Relaxed structures from a DFT study of these cases:
- a 2-atom Mn cluster on bare wurtzite ZnO(10-10)
- a single Mn adatom on bare wurtzite ZnO(10-10)
- a 3-atom Mn cluster on bare wurtzite ZnO(10-10)
- a 4-atom Mn cluster on bare wurtzite ZnO(10-10)
- a 5-atom Mn cluster on bare wurtzite ZnO(10-10)
- a 6-atom Mn cluster on bare wurtzite ZnO(10-10)

They can include metastable forms and reference structures, such as a clean host or a free molecule. Learned potentials proposed many of the starting structures, and made any amorphous part.

A slab (Mn3O64Zn64, net moment 5 μB), relaxed in r2SCAN+rVV10 with the first 64 atoms held:
131
Lattice="12.9027 0 0 0 10.3924 0 0 0 27.8" pbc="T T F"
O 1.607 1.972 2
O 4.833 1.972 2
O 8.059 1.972 2
O 11.284 1.972 2
O 1.607 7.168 2
O 4.833 7.168 2
O 8.059 7.168 2
O 11.284 7.168 2
Zn 1.607 0.163 2.344
Zn 4.833 0.163 2.344
Zn 8.059 0.163 2.344
Zn 11.284 0.163 2.344
Zn 1.607 5.359 2.344
Zn 4.833 5.359 2.344
Zn 8.059 5.359 2.344
Zn 11.284 5.359 2.344
Zn 3.22 2.578 2.815
Zn 6.446 2.578 2.815
Zn 9.671 2.578 2.815
Zn 12.897 2.578 2.815
Zn 3.22 7.774 2.815
Zn 6.446 7.774 2.815
Zn 9.671 7.774 2.815
Zn 12.897 7.774 2.815
O 3.22 4.541 2.964
O 6.446 4.541 2.964
O 9.671 4.541 2.964
O 12.897 4.541 2.964
O 3.22 9.737 2.964
O 6.446 9.737 2.964
O 9.671 9.737 2.964
O 12.897 9.737 2.964
O 3.22 1.941 4.765
O 6.446 1.941 4.765
O 9.671 1.941 4.765
O 12.897 1.941 4.765
O 3.22 7.137 4.765
O 6.446 7.137 4.765
O 9.671 7.137 4.765
O 12.897 7.137 4.765
Zn 3.22 5.179 4.878
Zn 6.446 5.179 4.878
Zn 9.671 5.179 4.878
Zn 12.897 5.179 4.878
Zn 3.22 10.376 4.878
Zn 6.446 10.376 4.878
Zn 9.671 10.376 4.878
Zn 12.897 10.376 4.878
Zn 1.607 2.556 5.675
Zn 4.833 2.556 5.675
Zn 8.059 2.556 5.675
Zn 11.284 2.556 5.675
Zn 1.607 7.752 5.675
Zn 4.833 7.752 5.675
Zn 8.059 7.752 5.675
Zn 11.284 7.752 5.675
O 1.607 4.53 5.758
O 4.833 4.53 5.758
O 8.059 4.53 5.758
O 11.284 4.53 5.758
O 1.607 9.726 5.758
O 4.833 9.726 5.758
O 8.059 9.726 5.758
O 11.284 9.726 5.758
O 11.326 7.112 7.537
Zn 11.339 0.002 7.582
O 1.572 1.943 7.586
O 4.84 1.94 7.578
O 8.049 1.951 7.554
O 11.283 1.959 7.553
Zn 1.621 5.169 7.638
Zn 8.036 5.154 7.619
Zn 11.324 5.151 7.614
O 4.839 7.135 7.585
O 8.043 7.119 7.554
O 1.58 7.151 7.582
Zn 7.997 10.382 7.593
Zn 4.846 5.151 7.66
Zn 1.589 10.355 7.663
Zn 4.838 10.351 7.658
O 9.669 9.644 8.298
Zn 9.704 7.684 8.42
Zn 3.204 2.572 8.451
Zn 6.462 2.594 8.482
Zn 9.668 2.61 8.46
Zn 12.854 2.558 8.54
O 9.68 4.571 8.514
Zn 3.206 7.783 8.453
Zn 6.461 7.755 8.483
Zn 12.861 7.81 8.515
O 0.008 4.532 8.557
O 3.227 4.541 8.57
O 6.467 4.56 8.614
O 3.216 9.747 8.569
O 6.462 9.725 8.603
O 12.865 9.781 8.622
Zn 9.743 10.293 10.046
O 9.677 1.857 10.246
O 9.701 7.189 10.335
O 3.193 1.958 10.389
O 6.437 1.954 10.37
Zn 0.032 5.243 10.408
Zn 9.678 5.224 10.356
O 6.531 7.135 10.437
O 3.206 7.151 10.381
O 12.813 7.21 10.405
O 12.798 1.97 10.456
Zn 3.233 5.178 10.523
Zn 3.208 10.37 10.53
Zn 6.468 10.386 10.53
Zn 6.555 5.132 10.568
Zn 12.802 10.379 10.589
Zn 1.548 2.758 10.988
Zn 4.817 2.776 10.976
Zn 4.854 7.916 10.968
Zn 1.565 7.963 10.988
Zn 8.132 8.019 11.016
O 1.587 4.587 11.319
O 4.882 4.594 11.322
O 11.294 4.551 11.307
O 4.855 9.738 11.304
O 1.563 9.787 11.321
Zn 8.043 2.393 11.352
O 8.202 4.439 11.397
O 11.081 9.839 11.429
O 8.222 9.881 11.351
Zn 11.204 2.561 11.474
Zn 11.228 7.859 11.593
Mn 9.683 0.657 12.459
Mn 9.304 3.807 12.981
Mn 11.336 5.642 12.956

A slab (Mn3O64Zn64, net moment 4.8 μB), relaxed in r2SCAN+rVV10 with the first 64 atoms held:
131
Lattice="12.9027 0 0 0 10.3924 0 0 0 27.8" pbc="T T F"
O 1.607 1.972 2
O 4.833 1.972 2
O 8.059 1.972 2
O 11.284 1.972 2
O 1.607 7.168 2
O 4.833 7.168 2
O 8.059 7.168 2
O 11.284 7.168 2
Zn 1.607 0.163 2.344
Zn 4.833 0.163 2.344
Zn 8.059 0.163 2.344
Zn 11.284 0.163 2.344
Zn 1.607 5.359 2.344
Zn 4.833 5.359 2.344
Zn 8.059 5.359 2.344
Zn 11.284 5.359 2.344
Zn 3.22 2.578 2.815
Zn 6.446 2.578 2.815
Zn 9.671 2.578 2.815
Zn 12.897 2.578 2.815
Zn 3.22 7.774 2.815
Zn 6.446 7.774 2.815
Zn 9.671 7.774 2.815
Zn 12.897 7.774 2.815
O 3.22 4.541 2.964
O 6.446 4.541 2.964
O 9.671 4.541 2.964
O 12.897 4.541 2.964
O 3.22 9.737 2.964
O 6.446 9.737 2.964
O 9.671 9.737 2.964
O 12.897 9.737 2.964
O 3.22 1.941 4.765
O 6.446 1.941 4.765
O 9.671 1.941 4.765
O 12.897 1.941 4.765
O 3.22 7.137 4.765
O 6.446 7.137 4.765
O 9.671 7.137 4.765
O 12.897 7.137 4.765
Zn 3.22 5.179 4.878
Zn 6.446 5.179 4.878
Zn 9.671 5.179 4.878
Zn 12.897 5.179 4.878
Zn 3.22 10.376 4.878
Zn 6.446 10.376 4.878
Zn 9.671 10.376 4.878
Zn 12.897 10.376 4.878
Zn 1.607 2.556 5.675
Zn 4.833 2.556 5.675
Zn 8.059 2.556 5.675
Zn 11.284 2.556 5.675
Zn 1.607 7.752 5.675
Zn 4.833 7.752 5.675
Zn 8.059 7.752 5.675
Zn 11.284 7.752 5.675
O 1.607 4.53 5.758
O 4.833 4.53 5.758
O 8.059 4.53 5.758
O 11.284 4.53 5.758
O 1.607 9.726 5.758
O 4.833 9.726 5.758
O 8.059 9.726 5.758
O 11.284 9.726 5.758
Zn 1.528 0.008 7.573
Zn 4.912 0.007 7.574
O 1.599 1.965 7.574
O 4.841 1.965 7.574
O 8.028 1.951 7.6
O 11.314 1.951 7.6
Zn 1.538 5.163 7.597
Zn 4.901 5.163 7.597
O 1.563 7.132 7.562
O 4.876 7.132 7.562
O 8.054 7.133 7.581
O 11.288 7.133 7.581
Zn 8.058 5.146 7.656
Zn 11.285 5.146 7.656
Zn 8.054 10.363 7.652
Zn 11.289 10.363 7.652
Zn 3.22 7.727 8.343
O 3.22 9.679 8.3
Zn 3.22 2.634 8.448
O 3.22 4.59 8.43
Zn 9.671 7.79 8.449
Zn 0.022 2.604 8.531
Zn 6.418 2.604 8.531
Zn 9.671 2.574 8.46
Zn 6.462 7.79 8.477
Zn 12.881 7.79 8.477
O 9.671 4.541 8.586
O 0.002 4.571 8.633
O 6.437 4.571 8.633
O 0.016 9.761 8.635
O 6.424 9.76 8.634
O 9.671 9.755 8.585
Zn 3.216 0.061 9.99
Zn 3.219 5.269 10.215
O 3.22 1.967 10.301
O 3.22 7.239 10.322
O 9.671 1.968 10.41
O 0.052 7.17 10.43
O 6.387 7.17 10.43
O 9.671 7.162 10.383
Zn 0.013 0.071 10.546
Zn 6.426 0.071 10.545
O 0.062 2.027 10.467
O 6.378 2.027 10.467
Zn 9.671 5.188 10.525
Zn 9.671 10.386 10.538
Zn 0.072 5.173 10.569
Zn 6.368 5.173 10.569
Zn 8.053 2.796 11.014
Zn 11.291 2.796 11.014
Zn 8.051 7.963 10.99
Zn 11.291 7.963 10.99
Zn 1.62 8.073 10.966
Zn 4.819 8.073 10.965
O 8.023 4.619 11.346
O 11.319 4.619 11.346
O 8.018 9.783 11.338
O 11.323 9.783 11.338
O 1.798 9.918 11.348
O 4.641 9.918 11.345
O 1.778 4.601 11.385
O 4.662 4.6 11.383
Zn 1.653 2.579 11.463
Zn 4.788 2.578 11.462
Mn 3.224 0.549 12.482
Mn 3.22 4.227 12.756
Mn 3.228 2.271 14.421

A slab (Mn3O64Zn64, net moment 5 μB), relaxed in r2SCAN+rVV10 with the first 64 atoms held:
131
Lattice="12.9027 0 0 0 10.3924 0 0 0 27.8" pbc="T T F"
O 1.607 1.972 2
O 4.833 1.972 2
O 8.059 1.972 2
O 11.284 1.972 2
O 1.607 7.168 2
O 4.833 7.168 2
O 8.059 7.168 2
O 11.284 7.168 2
Zn 1.607 0.163 2.344
Zn 4.833 0.163 2.344
Zn 8.059 0.163 2.344
Zn 11.284 0.163 2.344
Zn 1.607 5.359 2.344
Zn 4.833 5.359 2.344
Zn 8.059 5.359 2.344
Zn 11.284 5.359 2.344
Zn 3.22 2.578 2.815
Zn 6.446 2.578 2.815
Zn 9.671 2.578 2.815
Zn 12.897 2.578 2.815
Zn 3.22 7.774 2.815
Zn 6.446 7.774 2.815
Zn 9.671 7.774 2.815
Zn 12.897 7.774 2.815
O 3.22 4.541 2.964
O 6.446 4.541 2.964
O 9.671 4.541 2.964
O 12.897 4.541 2.964
O 3.22 9.737 2.964
O 6.446 9.737 2.964
O 9.671 9.737 2.964
O 12.897 9.737 2.964
O 3.22 1.941 4.765
O 6.446 1.941 4.765
O 9.671 1.941 4.765
O 12.897 1.941 4.765
O 3.22 7.137 4.765
O 6.446 7.137 4.765
O 9.671 7.137 4.765
O 12.897 7.137 4.765
Zn 3.22 5.179 4.878
Zn 6.446 5.179 4.878
Zn 9.671 5.179 4.878
Zn 12.897 5.179 4.878
Zn 3.22 10.376 4.878
Zn 6.446 10.376 4.878
Zn 9.671 10.376 4.878
Zn 12.897 10.376 4.878
Zn 1.607 2.556 5.675
Zn 4.833 2.556 5.675
Zn 8.059 2.556 5.675
Zn 11.284 2.556 5.675
Zn 1.607 7.752 5.675
Zn 4.833 7.752 5.675
Zn 8.059 7.752 5.675
Zn 11.284 7.752 5.675
O 1.607 4.53 5.758
O 4.833 4.53 5.758
O 8.059 4.53 5.758
O 11.284 4.53 5.758
O 1.607 9.726 5.758
O 4.833 9.726 5.758
O 8.059 9.726 5.758
O 11.284 9.726 5.758
Zn 1.605 0.002 7.61
Zn 4.835 0.001 7.61
O 7.996 1.93 7.564
O 11.345 1.93 7.564
O 1.64 1.961 7.56
O 4.8 1.961 7.56
Zn 8.079 5.136 7.645
Zn 11.262 5.136 7.645
Zn 1.595 5.18 7.594
Zn 4.844 5.18 7.595
O 8.047 7.113 7.583
O 11.293 7.113 7.583
O 1.6 7.153 7.577
O 4.839 7.153 7.577
Zn 8.054 10.342 7.643
Zn 11.287 10.343 7.642
Zn 9.671 2.565 8.285
Zn 3.22 7.791 8.428
Zn 0.07 2.579 8.503
Zn 3.22 2.642 8.53
Zn 6.369 2.579 8.503
O 3.22 4.624 8.538
Zn 9.67 7.711 8.473
Zn 6.449 7.804 8.451
Zn 12.892 7.804 8.45
O 3.22 9.74 8.546
O 9.671 9.67 8.542
O 0.004 4.555 8.552
O 6.435 4.555 8.554
O 0.022 9.763 8.599
O 6.417 9.763 8.602
O 9.671 4.509 8.664
O 9.67 1.779 10.162
Zn 3.221 0.107 10.335
O 3.223 1.996 10.323
O 6.452 2.025 10.413
O 12.889 2.025 10.412
Zn 0.071 5.211 10.391
Zn 6.367 5.212 10.392
Zn 3.218 5.319 10.352
O 9.67 7.037 10.446
O 0.047 7.157 10.407
O 6.389 7.157 10.408
O 3.219 7.262 10.42
Zn 6.471 0.072 10.483
Zn 12.867 0.072 10.48
Zn 9.67 10.233 10.486
Zn 9.671 5.087 10.644
Zn 8.201 2.677 10.819
Zn 11.14 2.676 10.817
Zn 8.056 7.907 11.016
Zn 11.284 7.909 11.014
Zn 1.594 8.057 11.044
Zn 4.843 8.058 11.048
O 8.024 9.728 11.33
O 11.316 9.729 11.33
O 7.89 4.44 11.404
O 11.452 4.439 11.404
O 1.712 4.53 11.395
O 4.724 4.532 11.396
O 1.639 9.892 11.439
O 4.799 9.893 11.448
Mn 3.218 3.149 11.848
Mn 0.509 3.142 12.061
Mn 5.925 3.141 12.06
Zn 1.839 1.009 12.737
Zn 4.597 1.013 12.741

A slab (Mn3O64Zn64, net moment 4.9 μB), relaxed in PBEsol with the first 64 atoms held:
131
Lattice="12.9027 0 0 0 10.3924 0 0 0 27.8" pbc="T T F"
O 1.607 1.972 2
O 4.833 1.972 2
O 8.059 1.972 2
O 11.284 1.972 2
O 1.607 7.168 2
O 4.833 7.168 2
O 8.059 7.168 2
O 11.284 7.168 2
Zn 1.607 0.163 2.344
Zn 4.833 0.163 2.344
Zn 8.059 0.163 2.344
Zn 11.284 0.163 2.344
Zn 1.607 5.359 2.344
Zn 4.833 5.359 2.344
Zn 8.059 5.359 2.344
Zn 11.284 5.359 2.344
Zn 3.22 2.578 2.815
Zn 6.446 2.578 2.815
Zn 9.671 2.578 2.815
Zn 12.897 2.578 2.815
Zn 3.22 7.774 2.815
Zn 6.446 7.774 2.815
Zn 9.671 7.774 2.815
Zn 12.897 7.774 2.815
O 3.22 4.541 2.964
O 6.446 4.541 2.964
O 9.671 4.541 2.964
O 12.897 4.541 2.964
O 3.22 9.737 2.964
O 6.446 9.737 2.964
O 9.671 9.737 2.964
O 12.897 9.737 2.964
O 3.22 1.941 4.765
O 6.446 1.941 4.765
O 9.671 1.941 4.765
O 12.897 1.941 4.765
O 3.22 7.137 4.765
O 6.446 7.137 4.765
O 9.671 7.137 4.765
O 12.897 7.137 4.765
Zn 3.22 5.179 4.878
Zn 6.446 5.179 4.878
Zn 9.671 5.179 4.878
Zn 12.897 5.179 4.878
Zn 3.22 10.376 4.878
Zn 6.446 10.376 4.878
Zn 9.671 10.376 4.878
Zn 12.897 10.376 4.878
Zn 1.607 2.556 5.675
Zn 4.833 2.556 5.675
Zn 8.059 2.556 5.675
Zn 11.284 2.556 5.675
Zn 1.607 7.752 5.675
Zn 4.833 7.752 5.675
Zn 8.059 7.752 5.675
Zn 11.284 7.752 5.675
O 1.607 4.53 5.758
O 4.833 4.53 5.758
O 8.059 4.53 5.758
O 11.284 4.53 5.758
O 1.607 9.726 5.758
O 4.833 9.726 5.758
O 8.059 9.726 5.758
O 11.284 9.726 5.758
Zn 11.347 0.002 7.582
O 1.573 1.945 7.596
O 4.838 1.941 7.586
O 8.042 1.954 7.562
O 11.293 1.962 7.561
Zn 1.627 5.171 7.638
Zn 8.028 5.158 7.615
Zn 11.327 5.155 7.613
O 4.84 7.137 7.594
O 8.038 7.122 7.564
O 11.325 7.118 7.552
O 1.579 7.153 7.594
Zn 7.992 10.384 7.592
Zn 4.846 5.153 7.66
Zn 1.592 10.355 7.663
Zn 4.834 10.35 7.659
O 9.67 9.65 8.307
Zn 9.67 2.612 8.439
Zn 9.697 7.689 8.422
Zn 3.205 2.578 8.459
Zn 6.454 2.599 8.487
Zn 12.862 2.566 8.548
O 9.677 4.575 8.524
Zn 3.208 7.785 8.462
Zn 6.457 7.764 8.495
Zn 12.864 7.814 8.528
O 0.009 4.542 8.575
O 3.229 4.547 8.59
O 6.468 4.567 8.639
O 6.462 9.735 8.624
O 3.215 9.751 8.59
O 12.866 9.785 8.644
Zn 9.745 10.285 10.053
O 9.682 1.853 10.232
Zn 9.659 5.252 10.344
O 3.191 1.96 10.407
O 6.435 1.967 10.394
Zn 0.066 5.262 10.416
O 3.208 7.155 10.402
O 9.685 7.214 10.36
O 12.806 7.226 10.444
Zn 6.455 0.005 10.544
O 12.8 1.977 10.482
Zn 3.242 5.184 10.543
O 6.53 7.152 10.467
Zn 3.207 10.376 10.549
Zn 6.535 5.155 10.581
Zn 12.814 10.386 10.602
Zn 1.554 2.78 10.99
Zn 4.808 2.798 10.978
Zn 4.848 7.948 10.973
Zn 1.574 7.987 10.988
Zn 8.116 8.066 11.033
Zn 8.056 2.405 11.318
O 11.298 4.553 11.287
O 8.203 4.465 11.438
O 1.596 4.601 11.358
O 4.884 4.605 11.371
O 1.563 9.802 11.366
O 4.853 9.762 11.352
O 8.226 9.933 11.407
Zn 11.199 2.551 11.468
O 11.079 9.862 11.478
Zn 11.213 7.87 11.587
Mn 9.693 0.692 12.422
Mn 9.373 3.794 12.859
Mn 11.267 5.612 12.869

A slab (Mn3O64Zn64, net moment 5 μB), relaxed in rev-vdW-DF2 with the first 64 atoms held:
131
Lattice="12.9027 0 0 0 10.3924 0 0 0 27.8" pbc="T T F"
O 1.607 1.972 2
O 4.833 1.972 2
O 8.059 1.972 2
O 11.284 1.972 2
O 1.607 7.168 2
O 4.833 7.168 2
O 8.059 7.168 2
O 11.284 7.168 2
Zn 1.607 0.163 2.344
Zn 4.833 0.163 2.344
Zn 8.059 0.163 2.344
Zn 11.284 0.163 2.344
Zn 1.607 5.359 2.344
Zn 4.833 5.359 2.344
Zn 8.059 5.359 2.344
Zn 11.284 5.359 2.344
Zn 3.22 2.578 2.815
Zn 6.446 2.578 2.815
Zn 9.671 2.578 2.815
Zn 12.897 2.578 2.815
Zn 3.22 7.774 2.815
Zn 6.446 7.774 2.815
Zn 9.671 7.774 2.815
Zn 12.897 7.774 2.815
O 3.22 4.541 2.964
O 6.446 4.541 2.964
O 9.671 4.541 2.964
O 12.897 4.541 2.964
O 3.22 9.737 2.964
O 6.446 9.737 2.964
O 9.671 9.737 2.964
O 12.897 9.737 2.964
O 3.22 1.941 4.765
O 6.446 1.941 4.765
O 9.671 1.941 4.765
O 12.897 1.941 4.765
O 3.22 7.137 4.765
O 6.446 7.137 4.765
O 9.671 7.137 4.765
O 12.897 7.137 4.765
Zn 3.22 5.179 4.878
Zn 6.446 5.179 4.878
Zn 9.671 5.179 4.878
Zn 12.897 5.179 4.878
Zn 3.22 10.376 4.878
Zn 6.446 10.376 4.878
Zn 9.671 10.376 4.878
Zn 12.897 10.376 4.878
Zn 1.607 2.556 5.675
Zn 4.833 2.556 5.675
Zn 8.059 2.556 5.675
Zn 11.284 2.556 5.675
Zn 1.607 7.752 5.675
Zn 4.833 7.752 5.675
Zn 8.059 7.752 5.675
Zn 11.284 7.752 5.675
O 1.607 4.53 5.758
O 4.833 4.53 5.758
O 8.059 4.53 5.758
O 11.284 4.53 5.758
O 1.607 9.726 5.758
O 4.833 9.726 5.758
O 8.059 9.726 5.758
O 11.284 9.726 5.758
O 1.574 1.944 7.616
O 4.838 1.943 7.608
O 8.043 1.953 7.58
O 11.29 1.959 7.58
Zn 8.029 5.146 7.642
Zn 11.328 5.144 7.636
O 4.839 7.137 7.614
O 8.041 7.122 7.583
O 11.325 7.118 7.569
O 1.579 7.153 7.614
Zn 7.994 10.37 7.618
Zn 11.345 10.38 7.608
Zn 4.844 5.143 7.689
Zn 1.626 5.161 7.664
Zn 1.593 10.345 7.691
Zn 4.833 10.341 7.686
O 9.669 9.651 8.375
Zn 3.205 2.564 8.52
Zn 6.457 2.583 8.548
Zn 9.668 2.591 8.507
Zn 9.699 7.674 8.486
Zn 3.207 7.77 8.522
Zn 12.859 2.545 8.604
O 0.008 4.535 8.627
O 3.227 4.546 8.649
O 9.679 4.569 8.575
Zn 6.458 7.748 8.551
Zn 12.862 7.797 8.588
O 3.216 9.749 8.649
O 6.468 4.564 8.693
O 6.461 9.732 8.677
O 12.866 9.783 8.696
Zn 9.743 10.279 10.14
O 9.674 1.859 10.32
Zn 9.675 5.223 10.419
O 9.701 7.197 10.431
O 3.19 1.955 10.482
O 6.441 1.96 10.467
Zn 0.054 5.236 10.489
O 3.207 7.149 10.477
O 6.528 7.141 10.534
O 12.802 7.212 10.512
O 12.794 1.968 10.552
Zn 3.239 5.167 10.625
Zn 3.204 10.359 10.63
Zn 6.456 10.379 10.618
Zn 6.539 5.133 10.662
Zn 12.813 10.367 10.678
Zn 1.548 2.752 11.134
Zn 4.813 2.764 11.127
Zn 4.848 7.917 11.123
Zn 1.565 7.952 11.135
Zn 8.13 8.016 11.167
O 11.299 4.545 11.42
Zn 8.053 2.384 11.454
O 8.211 4.465 11.541
O 1.588 4.593 11.472
O 4.884 4.593 11.485
O 1.562 9.787 11.482
O 4.854 9.752 11.465
O 8.223 9.902 11.509
Zn 11.194 2.53 11.588
O 11.078 9.845 11.576
Zn 11.215 7.839 11.736
Mn 9.691 0.639 12.57
Mn 9.347 3.816 13.03
Mn 11.339 5.588 13.044

A slab (Mn3O64Zn64, net moment 3.5 μB), relaxed in PBEsol with the first 64 atoms held:
131
Lattice="12.9027 0 0 0 10.3924 0 0 0 27.8" pbc="T T F"
O 1.607 1.972 2
O 4.833 1.972 2
O 8.059 1.972 2
O 11.284 1.972 2
O 1.607 7.168 2
O 4.833 7.168 2
O 8.059 7.168 2
O 11.284 7.168 2
Zn 1.607 0.163 2.344
Zn 4.833 0.163 2.344
Zn 8.059 0.163 2.344
Zn 11.284 0.163 2.344
Zn 1.607 5.359 2.344
Zn 4.833 5.359 2.344
Zn 8.059 5.359 2.344
Zn 11.284 5.359 2.344
Zn 3.22 2.578 2.815
Zn 6.446 2.578 2.815
Zn 9.671 2.578 2.815
Zn 12.897 2.578 2.815
Zn 3.22 7.774 2.815
Zn 6.446 7.774 2.815
Zn 9.671 7.774 2.815
Zn 12.897 7.774 2.815
O 3.22 4.541 2.964
O 6.446 4.541 2.964
O 9.671 4.541 2.964
O 12.897 4.541 2.964
O 3.22 9.737 2.964
O 6.446 9.737 2.964
O 9.671 9.737 2.964
O 12.897 9.737 2.964
O 3.22 1.941 4.765
O 6.446 1.941 4.765
O 9.671 1.941 4.765
O 12.897 1.941 4.765
O 3.22 7.137 4.765
O 6.446 7.137 4.765
O 9.671 7.137 4.765
O 12.897 7.137 4.765
Zn 3.22 5.179 4.878
Zn 6.446 5.179 4.878
Zn 9.671 5.179 4.878
Zn 12.897 5.179 4.878
Zn 3.22 10.376 4.878
Zn 6.446 10.376 4.878
Zn 9.671 10.376 4.878
Zn 12.897 10.376 4.878
Zn 1.607 2.556 5.675
Zn 4.833 2.556 5.675
Zn 8.059 2.556 5.675
Zn 11.284 2.556 5.675
Zn 1.607 7.752 5.675
Zn 4.833 7.752 5.675
Zn 8.059 7.752 5.675
Zn 11.284 7.752 5.675
O 1.607 4.53 5.758
O 4.833 4.53 5.758
O 8.059 4.53 5.758
O 11.284 4.53 5.758
O 1.607 9.726 5.758
O 4.833 9.726 5.758
O 8.059 9.726 5.758
O 11.284 9.726 5.758
Zn 1.524 0.005 7.576
Zn 4.916 0.005 7.576
O 1.589 1.963 7.573
O 4.851 1.963 7.573
O 8.028 1.951 7.607
O 11.315 1.951 7.607
Zn 1.538 5.163 7.602
Zn 4.902 5.163 7.602
O 1.562 7.131 7.566
O 4.878 7.131 7.566
O 8.052 7.134 7.589
O 11.291 7.134 7.589
Zn 8.057 5.146 7.661
Zn 11.286 5.146 7.661
Zn 8.056 10.361 7.656
Zn 11.287 10.361 7.656
O 3.22 9.667 8.29
Zn 3.22 2.636 8.426
O 3.22 4.594 8.447
Zn 3.22 7.714 8.359
Zn 0.022 2.603 8.546
Zn 6.418 2.603 8.546
Zn 9.671 2.575 8.468
Zn 6.458 7.788 8.494
Zn 9.671 7.788 8.461
Zn 12.884 7.788 8.494
O 9.671 4.543 8.599
O 0.004 4.571 8.65
O 6.436 4.571 8.65
O 0.014 9.762 8.649
O 6.426 9.762 8.649
O 9.671 9.755 8.599
Zn 3.219 0.039 9.98
Zn 3.22 5.273 10.236
O 3.22 1.946 10.258
O 3.22 7.242 10.346
O 9.671 1.963 10.425
O 9.671 7.157 10.402
O 0.065 2.023 10.494
O 6.375 2.023 10.494
Zn 9.671 5.185 10.545
O 0.059 7.169 10.458
O 6.381 7.169 10.458
Zn 0.005 0.066 10.559
Zn 6.435 0.066 10.559
Zn 0.071 5.172 10.588
Zn 6.369 5.172 10.588
Zn 9.671 10.381 10.556
Zn 8.054 2.806 11.01
Zn 11.289 2.806 11.01
Zn 8.05 7.973 10.99
Zn 11.292 7.973 10.99
Zn 1.625 8.091 10.99
Zn 4.815 8.091 10.989
O 1.781 4.587 11.416
O 4.659 4.587 11.416
O 8.022 4.622 11.375
O 11.321 4.622 11.375
O 8.021 9.787 11.371
O 11.321 9.787 11.371
O 1.802 9.941 11.39
O 4.638 9.941 11.39
Zn 1.671 2.536 11.479
Zn 4.769 2.536 11.479
Mn 3.221 0.599 12.403
Mn 3.22 4.125 12.682
Mn 3.22 2.244 14.147

A slab (Mn3O64Zn64, net moment 3.6 μB), relaxed in rev-vdW-DF2 with the first 64 atoms held:
131
Lattice="12.9027 0 0 0 10.3924 0 0 0 27.8" pbc="T T F"
O 1.607 1.972 2
O 4.833 1.972 2
O 8.059 1.972 2
O 11.284 1.972 2
O 1.607 7.168 2
O 4.833 7.168 2
O 8.059 7.168 2
O 11.284 7.168 2
Zn 1.607 0.163 2.344
Zn 4.833 0.163 2.344
Zn 8.059 0.163 2.344
Zn 11.284 0.163 2.344
Zn 1.607 5.359 2.344
Zn 4.833 5.359 2.344
Zn 8.059 5.359 2.344
Zn 11.284 5.359 2.344
Zn 3.22 2.578 2.815
Zn 6.446 2.578 2.815
Zn 9.671 2.578 2.815
Zn 12.897 2.578 2.815
Zn 3.22 7.774 2.815
Zn 6.446 7.774 2.815
Zn 9.671 7.774 2.815
Zn 12.897 7.774 2.815
O 3.22 4.541 2.964
O 6.446 4.541 2.964
O 9.671 4.541 2.964
O 12.897 4.541 2.964
O 3.22 9.737 2.964
O 6.446 9.737 2.964
O 9.671 9.737 2.964
O 12.897 9.737 2.964
O 3.22 1.941 4.765
O 6.446 1.941 4.765
O 9.671 1.941 4.765
O 12.897 1.941 4.765
O 3.22 7.137 4.765
O 6.446 7.137 4.765
O 9.671 7.137 4.765
O 12.897 7.137 4.765
Zn 3.22 5.179 4.878
Zn 6.446 5.179 4.878
Zn 9.671 5.179 4.878
Zn 12.897 5.179 4.878
Zn 3.22 10.376 4.878
Zn 6.446 10.376 4.878
Zn 9.671 10.376 4.878
Zn 12.897 10.376 4.878
Zn 1.607 2.556 5.675
Zn 4.833 2.556 5.675
Zn 8.059 2.556 5.675
Zn 11.284 2.556 5.675
Zn 1.607 7.752 5.675
Zn 4.833 7.752 5.675
Zn 8.059 7.752 5.675
Zn 11.284 7.752 5.675
O 1.607 4.53 5.758
O 4.833 4.53 5.758
O 8.059 4.53 5.758
O 11.284 4.53 5.758
O 1.607 9.726 5.758
O 4.833 9.726 5.758
O 8.059 9.726 5.758
O 11.284 9.726 5.758
O 8.03 1.95 7.626
O 11.312 1.95 7.626
O 1.589 1.96 7.591
O 4.851 1.96 7.591
Zn 1.538 5.151 7.627
Zn 4.902 5.151 7.627
O 1.563 7.131 7.585
O 4.877 7.131 7.585
O 8.052 7.134 7.61
O 11.291 7.134 7.61
Zn 1.528 10.381 7.604
Zn 4.912 10.381 7.604
Zn 8.057 5.136 7.688
Zn 11.286 5.136 7.688
Zn 8.056 10.35 7.683
Zn 11.286 10.35 7.683
Zn 3.22 7.699 8.421
O 3.22 9.668 8.367
Zn 3.22 2.614 8.485
Zn 9.671 2.559 8.529
O 3.22 4.587 8.5
Zn 9.671 7.771 8.522
Zn 0.021 2.585 8.599
Zn 6.419 2.585 8.599
Zn 6.457 7.77 8.555
Zn 12.886 7.77 8.555
O 9.671 4.54 8.657
O 0.004 4.567 8.705
O 6.436 4.567 8.705
O 0.014 9.757 8.702
O 6.426 9.756 8.702
O 9.671 9.752 8.657
Zn 3.22 0.018 10.085
O 3.22 1.944 10.335
Zn 3.22 5.229 10.316
O 3.22 7.215 10.414
O 9.671 1.952 10.5
O 9.671 7.146 10.476
O 0.058 7.154 10.529
O 6.382 7.154 10.529
Zn 0.006 0.038 10.635
Zn 6.434 0.038 10.635
O 0.063 2.007 10.558
O 6.377 2.007 10.558
Zn 9.671 5.163 10.622
Zn 9.671 10.359 10.637
Zn 0.071 5.148 10.67
Zn 6.369 5.147 10.67
Zn 8.049 7.934 11.147
Zn 11.293 7.934 11.147
Zn 1.632 8.037 11.149
Zn 4.808 8.037 11.149
Zn 8.052 2.769 11.162
Zn 11.291 2.769 11.162
O 1.781 4.571 11.528
O 4.659 4.571 11.528
O 8.024 4.606 11.493
O 11.319 4.606 11.493
O 8.02 9.77 11.489
O 11.322 9.77 11.489
O 1.799 9.911 11.504
O 4.641 9.911 11.504
Zn 1.669 2.509 11.582
Zn 4.771 2.508 11.582
Mn 3.22 0.566 12.568
Mn 3.22 4.12 12.836
Mn 3.219 2.226 14.366
